1. ordered PtGe0.5Si0.5 [Cm, #8]: DFT (PBEsol) longitudinal sound speed in the polycrystalline material 3.987 km s⁻¹, polycrystalline transverse sound velocity 1.362 km s⁻¹, Debye temperature from elastic wave velocities 180.6 K
2. TaTiGeSi3 [C2, #5]: DFT (PBEsol) longitudinal sound speed in the polycrystalline material 6.723 km s⁻¹, polycrystalline transverse sound velocity 4.116 km s⁻¹, Debye temperature from elastic wave velocities 555.6 K
3. Nb3Au [Pm-3n]: PET-OMAD-S (machine-learned potential) longitudinal sound speed in the polycrystalline material 4.700 km s⁻¹, polycrystalline transverse sound velocity 2.201 km s⁻¹, Debye temperature from elastic wave velocities 285.2 K; vs measured: Debye temperature 280 K (A15, calorimetric)
4. ordered CsMg0.5Zn0.5AgSe2 [C222, #21]: DFT (PBEsol) longitudinal sound speed in the polycrystalline material 2.551 km s⁻¹, polycrystalline transverse sound velocity 1.359 km s⁻¹, Debye temperature from elastic wave velocities 148.0 K
5. Re2CoZn [P4mm, #99]: DFT (PBEsol) longitudinal sound speed in the polycrystalline material 4.819 km s⁻¹, polycrystalline transverse sound velocity 2.369 km s⁻¹, Debye temperature from elastic wave velocities 335.7 K
6. GdSc5TeO12 [P1, #1]: DFT (PBEsol) longitudinal sound speed in the polycrystalline material 7.107 km s⁻¹, polycrystalline transverse sound velocity 3.790 km s⁻¹, Debye temperature from elastic wave velocities 555.1 K
7. ordered YSe0.75S0.25 [Pm-3m, #221]: PET-OMAD-S (machine-learned potential) longitudinal sound speed in the polycrystalline material 4.611 km s⁻¹, polycrystalline transverse sound velocity 2.277 km s⁻¹, Debye temperature from elastic wave velocities 270.5 K
8. K3La3S3Te2Se [Cm, #8]: DFT (PBEsol) longitudinal sound speed in the polycrystalline material 3.771 km s⁻¹, polycrystalline transverse sound velocity 2.163 km s⁻¹, Debye temperature from elastic wave velocities 226.1 K
9. VRuBi [F-43m]: PET-MAD-S 1.6 (machine-learned potential) longitudinal sound speed in the polycrystalline material 4.236 km s⁻¹, polycrystalline transverse sound velocity 1.351 km s⁻¹, Debye temperature from elastic wave velocities 170.6 K
10. MgHfPtPd [F-43m]: SevenNet-l3i5 (machine-learned potential) longitudinal sound speed in the polycrystalline material 3.825 km s⁻¹, polycrystalline transverse sound velocity 1.435 km s⁻¹, Debye temperature from elastic wave velocities 187.7 K
11. ordered Al0.75In0.25P0.25As0.25Sb0.5 [Amm2, #38]: PBEsol+D3(BJ)-ATM longitudinal sound speed in the polycrystalline material 4.924 km s⁻¹, polycrystalline transverse sound velocity 2.672 km s⁻¹, Debye temperature from elastic wave velocities 300.8 K
12. Rb3Sc3TeSe5 [Cm, #8]: DFT (PBEsol) longitudinal sound speed in the polycrystalline material 4.007 km s⁻¹, polycrystalline transverse sound velocity 2.324 km s⁻¹, Debye temperature from elastic wave velocities 254.0 K
13. Li2LaBiSe3S [Pm]: DFT (PBEsol) longitudinal sound speed in the polycrystalline material 3.431 km s⁻¹, polycrystalline transverse sound velocity 1.890 km s⁻¹, Debye temperature from elastic wave velocities 218.8 K
14. MnNb [Pm-3m, #221]: PET-OMAD-S (machine-learned potential) longitudinal sound speed in the polycrystalline material 5.944 km s⁻¹, polycrystalline transverse sound velocity 2.869 km s⁻¹, Debye temperature from elastic wave velocities 400.0 K
15. CoMn7 [Fm-3m, #225]: PET-OMat-S (machine-learned potential) longitudinal sound speed in the polycrystalline material 5.418 km s⁻¹, polycrystalline transverse sound velocity 3.240 km s⁻¹, Debye temperature from elastic wave velocities 477.9 K
16. CaAgSb [F-43m, #216]: DFT (PBEsol) longitudinal sound speed in the polycrystalline material 4.018 km s⁻¹, polycrystalline transverse sound velocity 2.204 km s⁻¹, Debye temperature from elastic wave velocities 249.3 K
17. ordered In0.2Al0.8Sb0.4P0.6 [Cm, #8]: SevenNet-l3i5 (machine-learned potential) longitudinal sound speed in the polycrystalline material 5.258 km s⁻¹, polycrystalline transverse sound velocity 2.869 km s⁻¹, Debye temperature from elastic wave velocities 324.1 K
18. Cd3In3P3SeS2 [Cm, #8]: HISS longitudinal sound speed in the polycrystalline material 4.643 km s⁻¹, polycrystalline transverse sound velocity 2.414 km s⁻¹, Debye temperature from elastic wave velocities 272.7 K
19. ordered Ga0.5Al0.5BAs2 [Amm2, #38]: DFT (PBEsol) longitudinal sound speed in the polycrystalline material 6.111 km s⁻¹, polycrystalline transverse sound velocity 3.633 km s⁻¹, Debye temperature from elastic wave velocities 458.2 K
20. ordered Ga0.25Al0.75As0.75Sb0.25 [Cm, #8]: DFT (PBEsol) longitudinal sound speed in the polycrystalline material 5.213 km s⁻¹, polycrystalline transverse sound velocity 2.952 km s⁻¹, Debye temperature from elastic wave velocities 337.8 K
21. Pt2CoNiCu2Al4 [Cm]: DFT (PBEsol) longitudinal sound speed in the polycrystalline material 5.099 km s⁻¹, polycrystalline transverse sound velocity 2.437 km s⁻¹, Debye temperature from elastic wave velocities 336.9 K
22. ordered GaAs0.75P0.25 [Cm, #8]: DFT (r2SCAN) longitudinal sound speed in the polycrystalline material 5.305 km s⁻¹, polycrystalline transverse sound velocity 3.124 km s⁻¹, Debye temperature from elastic wave velocities 367.4 K
23. AcAg2BSeS3 [P1, #1]: DFT (PBEsol) longitudinal sound speed in the polycrystalline material 4.123 km s⁻¹, polycrystalline transverse sound velocity 2.041 km s⁻¹, Debye temperature from elastic wave velocities 251.2 K
24. Sc2Co4BCSi2 [Amm2, #38]: hybrid DFT (HSE06) longitudinal sound speed in the polycrystalline material 8.108 km s⁻¹, polycrystalline transverse sound velocity 4.817 km s⁻¹, Debye temperature from elastic wave velocities 710.1 K